Simulation summary

## α-niobium(IV) oxide, point defect S_O, on the 16f site with 3 Nb neighbours at a mean 2.04 Å
r2SCAN results
nearest-neighbor S-Nb distance (charge state 0): 2.36 Å
Δr(S) from the lattice site, q = 0: 0.11 Å